{"formula": "Sc₂SbTe", "sg": "Pmmn", "case": "at the lattice parameters of Sc₂SbSe", "xc": "GGA-PBEsol", "bulk modulus B_0 [GPa]": 105}